- ordered Cd0.6Hg0.4Te (space group I-4m2), (100) slab, 4.6 Å thick: PET-MAD-S 1.6 (machine-learned potential) surface energy 0.20 J/m²
- rock-salt gadolinium monosulfide, (110) slab, 7.8 Å thick: r²SCAN (remark: not the ground state; doubtful: it includes the strain energy of another functional's geometry) surface energy 1.10 J/m²
- ZnO (space group F-43m), (110) surface, 11.3 Å film: PBEsol surface energy 1.04 J/m²
- Au2AgPd (space group P-6m2), (11-20) surface, 7.2 Å film: MACE-MPA-0 (machine-learned potential) surface energy 1.02 J/m²
- columbite titania, (100) slab, 6.9 Å thick: Buckingham (force field) surface energy 2.42 J/m² [lab value: TiO2 (rutile, P42/mnm): mean surface energy 2.2 J/m² (calorimetry)]
- InGaO3 (space group R-3), (0001) surface, 18.8 Å film: revPBE (remark: doubtful: it includes the strain energy of another functional's geometry) surface energy 0.90 J/m²
- FeCo2 (space group Cmcm), (001) surface, 6.1 Å film: EAM (force field) surface energy 1.79 J/m²
- CuBi (space group P63/mmc), (11-20) slab, 8.8 Å thick: MACE-MPA-0 (machine-learned potential) surface energy 0.52 J/m²
- CuAgS2 (space group P21/c), (010) slab, 4.8 Å thick: PBE+D3(BJ) (remark: doubtful: it includes the strain energy of another functional's geometry) surface energy 0.77 J/m²
- MoW2Si6 (space group C222), (001) slab, 19.8 Å thick: PET-OMat-S (machine-learned potential) surface energy 1.64 J/m²
- manganese aluminum boride MAB phase, (100) slab, 5.7 Å thick: PET-OMat-S (machine-learned potential) surface energy 2.98 J/m²
- ZnCdMg2O4 (space group P3m1), (11-20) slab, 6.7 Å thick: PBEsol+D3 (remark: doubtful: it includes the strain energy of another functional's geometry) surface energy 1.41 J/m²
- NbVO4 (space group I-4m2), (100) slab, 7.8 Å thick: PBE surface energy 0.61 J/m²
- SnO2 (space group P3221), (0001) surface, 10.4 Å film: r2SCAN+rVV10 surface energy 0.96 J/m²
- hexagonal lanthanum(III) chloride, (0001) slab, 8.7 Å thick: PW91 (remark: doubtful: it includes the strain energy of another functional's geometry) surface energy 0.28 J/m²
- Ni3In2Bi2 (space group C2/m), (001) surface, 5.2 Å film: MACE-MPA-0 (machine-learned potential) surface energy 0.30 J/m²
- GaMn3 (space group P63/mmc), (0001) slab, 4.0 Å thick: LDA surface energy 2.09 J/m²
- LaPd2As2 (space group I4/mmm), (100) surface, 4.3 Å film: MACE-MPA-0 (machine-learned potential) surface energy 0.91 J/m²
- Li3Cl2I (space group I4/mmm), (100) surface, 3.9 Å film: PBEsol surface energy 0.15 J/m²
- L12 Fe3Pd (space group Pm-3m), (111) surface, 4.3 Å film: PET-OMat-S (machine-learned potential) surface energy 1.87 J/m²
- NbTaC (space group P3m1), (11-20) slab, 7.8 Å thick: PBEsol surface energy 3.53 J/m²
- MnCo (space group P-6m2), (11-20) surface, 4.9 Å film: WC (remark: doubtful: it includes the strain energy of another functional's geometry) surface energy 4.01 J/m²
- rutile-type iridium dioxide, (100) slab, 11.4 Å thick: PBE surface energy 1.94 J/m²
- B31 nickel monosilicide, (100) slab, 7.6 Å thick: PBEsol surface energy 2.42 J/m²